Task: estimate the HSE06 ΔSCF on r2SCAN+rVV10 geometries result for a Co atom (in a molecule with no bond to the surface; bonded to 5 C and Co; one of 2 alike) of intact adsorbed dicobalt hexacarbonyl tert-butylacetylene on α-cristobalite SiO2(101) with 4.9 single silanols per nm² (coverage 0.61 per nm²) (remark: not checked against measurements; less sure for a transition metal in a compound).
Answer: core-level Co 2p3/2 binding-energy shift (relative to Co bonded to 5 C and Co in gaseous CCTBA) -0.34 eV

Task: estimate the PBEsol ΔSCF on r2SCAN+rVV10 geometries result for a surface Co atom (bonded to 9 Co, and to I of the adsorbate; level with the adsorbate-free surface's top heavy atom; one of 7 alike) beside intact adsorbed HfI4 on bare Co(0001) surface (coverage 1.19 × 10¹⁴ cm⁻²) (remark: its lab check passed, but had no case like this; about the mean of a spin-split line).
Answer: binding energy offset of the cobalt 2p3/2 photoemission peak from the substrate's own peak -0.22 eV

Task: estimate the PBEsol ΔSCF on r2SCAN+rVV10 geometries result for a Co atom (bonded to 7 C, and to Ir of the surface) of intact adsorbed CoCp(CO)2 on Ir(111) slab with a p(2×2) array of O adatoms in threefold fcc positions (¼ monolayer) (coverage 0.98 × 10¹⁴ cm⁻²) (remark: not checked against measurements; at best metastable, as a reacted form is lower; a bond of the surface opens; less sure for a transition metal in a compound).
Answer: core-level Co 2p3/2 binding-energy shift (relative to Co bonded to 7 C in gaseous CoCp(CO)2, after adding the adsorbate-free surface's work function) -1.68 eV

Task: estimate the RPBE ΔSCF on r2SCAN+rVV10 geometries result for a surface Co atom (bonded to 7 Si, and to I of the adsorbate; 0.5 Å below the adsorbate-free surface's top heavy atom; one of 3 alike) beside reacted SiI4 (split into I2Si (on Co and Si) and 2 × I (on Co and Si)) on bare CoSi2(111), ending in a Si-Co-Si trilayer (coverage 0.91 per nm²) (remark: its lab check passed, but had no case like this; other products may be lower).
Answer: binding energy offset of the cobalt 2p3/2 photoemission peak from the substrate's own peak -0.13 eV

Task: estimate the PBEsol ΔSCF on r2SCAN+rVV10 geometries result for a Co atom (in C5H5Co; bonded to 5 C, and to 3 Cu of the surface) of the adsorbed product of the step Co(C5H5)(CO)* → Co(C5H5)* + CO* (earlier: CoCp(CO)2 dissociates at its bond to CO) on bare Cu(111) surface (coverage 1.14 × 10¹⁴ cm⁻²) (remark: not checked against measurements; may be in another magnetic state; the product may have lower forms; less sure for a transition metal in a compound).
Answer: core-level Co 2p3/2 binding-energy shift (relative to Co bonded to 7 C in gaseous CoCp(CO)2, after adding the adsorbate-free surface's work function) -3.73 eV

Q: What does HSE06 ΔSCF on r2SCAN+rVV10 geometries give for a Co atom (in C2HCoO2; bonded to H and 2 C, and to 3 Si of the surface) of the adsorbed product of the step Si-H* + CoCp(CO)2 → Si-Co(CO)2* + CpH on dimerized Si(100) (2×1) with a monolayer of H, one on each dimer atom (coverage 0.85 × 10¹⁴ cm⁻²) (remark: not checked against measurements; the product may have lower forms; less sure for a transition metal in a compound)?
A: The Co 2p3/2 XPS binding-energy shift relative to the Co with 7 C neighbours in gas-phase CoCp(CO)2 is -2.39 eV.